{"formula": "Sn2ZnCdSb4", "sg": "I-4", "xc": "r²SCAN", "density [g/cm³]": 5.63, "energy above competing phases [meV/atom]": 4, "cohesive energy [eV/atom]": 2.50, "states at Fermi level [per eV per atom]": 0.00}
{"formula": "Ge2S3", "sg": "C2/m", "xc": "r2SCAN+rVV10", "density [g/cm³]": 3.09, "energy above competing phases [meV/atom]": 54, "cohesive energy [eV/atom]": 3.78}
{"formula": "D019 Al3Y", "sg": "P63/mmc", "experimental value": "Al3Y (hexagonal, high-temperature): density = 3.6 g/cm³", "xc": "r²SCAN", "density [g/cm³]": 3.59, "energy above competing phases [meV/atom]": -27, "cohesive energy [eV/atom]": 4.19, "states at Fermi level [per eV per atom]": 0.34}
{"formula": "Nb2SrO6", "sg": "C2/c", "experimental value": "Nb2SrO6 (P21/c): density = 5.174 g/cm³ (from XRD lattice parameters)", "xc": "r2SCAN+rVV10", "density [g/cm³]": 5.35, "energy above competing phases [meV/atom]": 69, "cohesive energy [eV/atom]": 6.73}
{"formula": "Hf2Te", "sg": "C2/m", "xc": "GGA-PBEsol", "density [g/cm³]": 11.58, "energy above competing phases [meV/atom]": -6, "states at Fermi level [per eV per atom]": 0.74}
{"formula": "Zn2MgSb2", "sg": "P-3m1", "xc": "optB86b-vdW", "density [g/cm³]": 5.62, "energy above competing phases [meV/atom]": 17, "states at Fermi level [per eV per atom]": 0.18}
{"formula": "LaBO3", "sg": "R-3c", "experimental value": "LaBO3 (high-temperature monoclinic, P21/m): density = 5.06 g/cm³ (directly measured density)", "xc": "r²SCAN", "density [g/cm³]": 4.70, "energy above competing phases [meV/atom]": 66, "cohesive energy [eV/atom]": 6.98}
{"formula": "RhHf3", "sg": "Cmcm", "xc": "r²SCAN", "density [g/cm³]": 13.13, "energy above competing phases [meV/atom]": 44, "cohesive energy [eV/atom]": 6.57, "states at Fermi level [per eV per atom]": 1.16}
{"formula": "In2AgAsS2", "sg": "I-4m2", "xc": "r2SCAN+rVV10", "density [g/cm³]": 5.17, "energy above competing phases [meV/atom]": 53, "cohesive energy [eV/atom]": 3.40}
{"formula": "Ru2LaSi2", "sg": "I4/mmm", "xc": "r²SCAN", "density [g/cm³]": 7.39, "energy above competing phases [meV/atom]": -106, "cohesive energy [eV/atom]": 6.11, "states at Fermi level [per eV per atom]": 0.37}
{"formula": "MgB", "sg": "R-3m", "xc": "r²SCAN", "density [g/cm³]": 2.32, "energy above competing phases [meV/atom]": 10, "cohesive energy [eV/atom]": 4.07, "states at Fermi level [per eV per atom]": 0.22}
{"formula": "AgErTe2", "sg": "P-421m", "experimental value": "density = 7.6 g/cm³ (tetragonal, AgGdTe2 type, single crystal, X-ray)", "xc": "r2SCAN+rVV10", "density [g/cm³]": 7.71, "energy above competing phases [meV/atom]": 0}
{"formula": "antiperovskite CuMn3N", "sg": "Pm-3m", "xc": "r²SCAN", "density [g/cm³]": 6.60, "energy above competing phases [meV/atom]": 24, "cohesive energy [eV/atom]": 4.00, "states at Fermi level [per eV per atom]": 0.29}
{"formula": "CoCa4O6", "sg": "R-3c", "xc": "r2SCAN+U", "density [g/cm³]": 3.95, "energy above competing phases [meV/atom]": 20}
{"formula": "Zr2HfO", "sg": "C2/c", "xc": "r2SCAN+rVV10", "density [g/cm³]": 8.92, "energy above competing phases [meV/atom]": 7, "cohesive energy [eV/atom]": 6.91, "states at Fermi level [per eV per atom]": 0.30}
{"formula": "Cs3O4", "sg": "Fdd2", "xc": "r2SCAN+rVV10", "density [g/cm³]": 4.66, "energy above competing phases [meV/atom]": 2, "cohesive energy [eV/atom]": 3.08}
{"formula": "GdSbTe3", "sg": "R3m", "xc": "r2SCAN+rVV10", "density [g/cm³]": 6.52, "energy above competing phases [meV/atom]": 36, "cohesive energy [eV/atom]": 3.77}
{"formula": "Ag6CaGe2", "sg": "P4/mmm", "xc": "r2SCAN+rVV10", "density [g/cm³]": 8.20, "energy above competing phases [meV/atom]": 37, "cohesive energy [eV/atom]": 3.41, "states at Fermi level [per eV per atom]": 0.31}
{"formula": "AlIn2N3", "sg": "Cmc21", "xc": "GGA-PBEsol", "density [g/cm³]": 6.10}
{"formula": "Ir2SrSi2", "sg": "I4/mmm", "xc": "revTPSS", "density [g/cm³]": 10.08, "states at Fermi level [per eV per atom]": 0.28}
{"formula": "SnZrTe", "sg": "P4/nmm", "experimental value": "density = 7.826 g/cm³ (tetragonal, calculated from X-ray cell)", "xc": "r²SCAN", "density [g/cm³]": 7.61, "energy above competing phases [meV/atom]": -31, "cohesive energy [eV/atom]": 4.52, "states at Fermi level [per eV per atom]": 0.22}
{"formula": "YCuTe2", "sg": "P2/m", "xc": "r2SCAN+rVV10", "density [g/cm³]": 6.16, "energy above competing phases [meV/atom]": 22, "cohesive energy [eV/atom]": 4.43}
{"formula": "Ta3Ti5Ba3NaO21", "sg": "Cmc21", "xc": "r²SCAN", "density [g/cm³]": 6.08, "energy above competing phases [meV/atom]": 26, "cohesive energy [eV/atom]": 6.72}
{"formula": "TlCu2La2", "sg": "Cmmm", "xc": "GGA-PBEsol", "density [g/cm³]": 8.58, "energy above competing phases [meV/atom]": 3, "states at Fermi level [per eV per atom]": 0.87}